DFT results

| Formula | Space group | Case | Method | Remark | Formation energy [eV] |
|---|---|---|---|---|---|
| ordered In0.25Ga0.75P0.5As0.5 | P3m1 | neutral Ga vacancy (VGa) (next to 3 As and 1 P), relative to the pure elements, supercell of 32 atoms | PBEsol | - | 3.31 |
| GaAlSe3 | R3c | neutral Ga-on-Al antisite (GaAl), relative to the pure elements, supercell of 30 atoms | WC | doubtful: it includes the strain energy of another functional's geometry | 1.10 |
| Ac2PH2Br | P-3m1 | neutral Ac vacancy (VAc), relative to the pure elements, supercell of 24 atoms | optB88-vdW | doubtful: it includes the strain energy of another functional's geometry | 7.28 |
| HfZrTi2Si8 | Pm | neutral Ti vacancy (site 2 of 2), 24-atom cell, from the pure elements | optB88-vdW | doubtful: it includes the strain energy of another functional's geometry | 2.90 |
| Sr2Pd5P2 | P4/mmm | neutral Sr vacancy (VSr) (16-fold site), relative to the pure elements, supercell of 36 atoms | r2SCAN+D3(BJ)-ATM | doubtful | 3.78 |